Ag(111) slab, initially bare, with O surface coverage of 20.8 atoms per square nanometre, lateral cell area of 0.86 nm²
functional: r2SCAN+rVV10
remark: a rebuilt layer, which a real surface needn't reach; from a provisional projection; the slab may be too thin
mean ICOHP for O-Ag pairs where the added O binds to 4 Ag: -1.88 eV
ICOBI_avg (O–Ag) for added O with 4 O–Ag bonds: 0.29